DFT results

We ran r2SCAN meta-GGA on Li3Ge [R-3m] and found that its width of the photon-energy range with indefinite permittivity is 0.00 eV, its chroma is 10, its color coordinate L* is 62, its a* (+ red, − green) is 0.00, its b* component in CIE L*a*b* color space is -10 and its smallest eigenvalue of the plasma frequency tensor is 4.53 eV.